Calculated properties

When CuMnNiSe3 [P21/m] is calculated with r2SCAN+rVV10, the D(EF) is 0.45 per eV per atom.

When La2NO [R-3m] is calculated with DFT (r2SCAN), the reflection dip wavelength λ_dip is 550 nm and the dip reflectance is 1 %.